Computed values

| compound | space group | functional | DOS within ~0.2 eV of E_F [states/eV per atom] |
|---|---|---|---|
| Ni-Ag-Zn compound NiAgZn4 | C2/m | HSE06 | 0.223 |